Simulation summary

Task: estimate the LAK on r²SCAN geometries result for an O atom (bonded to 2 In, 1 Ga and 1 Zn; 3.34 Å from the defect) at interstitial H (charge -1; as a hydroxyl; nearest metals Zn at 2.3 Å, Ga at 2.4 Å, Zn at 2.6 Å, Ga at 2.7 Å and Zn at 2.7 Å) in InGaZnO₄ with an amorphous structure (remark: such values missed their lab check; a learned potential made the glass; the structure isn't a minimum in HSE06; it may ionize in a larger cell; metals trap two of the electrons, and in HSE06 such forms are almost never as stable as charge +1; includes a lasting rearrangement of the glass).
Answer: ¹⁷O quadrupolar coupling constant C_Q 3.54 MHz

Task: estimate the LAK on r²SCAN geometries result for an O atom (bonded to 2 Ga and 1 Zn; 3.03 Å from the defect) at interstitial H (charge -1; as H on metal; nearest metals Zn at 1.7 Å, In at 1.9 Å, Zn at 2.8 Å, Zn at 2.9 Å and Zn at 3.2 Å) in amorphous In-Ga-Zn oxide (In:Ga:Zn = 1:3:6) (remark: such values missed their lab check; a learned potential made the glass; usually not the lowest form at this charge).
Answer: ¹⁷O quadrupolar coupling constant C_Q 3.63 MHz

Q: What does HSE06 on r²SCAN geometries give for an O atom (bonded to 1 In and 2 Ga; to 1 In, 1 Ga and 1 Zn without the defect; 1.62 Å from the defect) at an O vacancy (charge +2; the missing O was bonded to 1 In and 2 Ga; nearest metals In at 1.8 Å, Ga at 2.1 Å, Ga at 2.9 Å, Zn at 3.2 Å and Ga at 3.3 Å) in amorphous indium gallium zinc oxide with an atomic ratio of In:Ga:Zn = 1:2:1 (remark: such values missed their lab check; a learned potential made the glass)?
A: The ¹⁷O quadrupolar coupling constant C_Q is 6.72 MHz.

Task: estimate the LAK on r²SCAN geometries result for an O atom (bonded to 2 In and 2 Zn; 2.94 Å from the defect) at an O vacancy holding one H (charge +1; as H on metal; the missing O was bonded to 3 In and 1 Zn; nearest metals Zn at 1.9 Å, In at 2.2 Å, In at 2.6 Å, In at 2.7 Å and Zn at 2.7 Å) in amorphous In-Zn oxide (In:Zn = 1:1) (remark: such values missed their lab check; a learned potential made the glass; the sign means little, as η is near 1).
Answer: ¹⁷O quadrupolar coupling constant C_Q 1.41 MHz

Task: estimate the r2SCAN meta-GGA result for an O atom (bonded to 2 In and 2 Zn; 3.50 Å from the defect) at an O vacancy (charge +2; the missing O was bonded to 2 In and 2 Zn; nearest metals Zn at 2.3 Å, In at 2.4 Å, Zn at 2.5 Å, In at 2.6 Å and Zn at 3.0 Å) in amorphous In-Ga-Zn oxide (In:Ga:Zn = 5:1:6) (remark: such values missed their lab check; a learned potential made the glass; the sign means little, as η is near 1).
Answer: ¹⁷O quadrupolar coupling constant C_Q -2.82 MHz and η (EFG) 0.92

Q: What does LAK on r²SCAN geometries give for an O atom (bonded to 3 Zn; 3.26 Å from the defect) at an O vacancy holding one H (charge +1; as H on metal; the missing O was bonded to 4 Zn; nearest metals Zn at 1.7 Å, Zn at 2.1 Å, Zn at 2.7 Å, Zn at 2.7 Å and Ga at 3.2 Å) in amorphous Ga-Zn oxide (Ga:Zn = 1:5) (remark: such values missed their lab check; a learned potential made the glass)?
A: The ¹⁷O quadrupolar coupling constant C_Q is 4.33 MHz.

Q: What does HSE06 on r²SCAN geometries give for an O atom (bonded to 4 In at 2.14 to 2.33 Å) in In₂O₃ with an amorphous structure (defect-free, quenched sample 4) (remark: such values missed their lab check; a learned potential made the glass)?
A: The ¹⁷O quadrupolar coupling constant C_Q is 2.76 MHz.

Task: estimate the r²SCAN with semicore states result for an O atom (bonded to 2 In and 2 Zn at 2.02 to 2.19 Å) in amorphous oxide of In and Zn in the atomic ratio 1:2 (defect-free, quenched sample 1) (remark: such values missed their lab check; a learned potential made the glass).
Answer: ¹⁷O quadrupolar coupling constant C_Q 1.96 MHz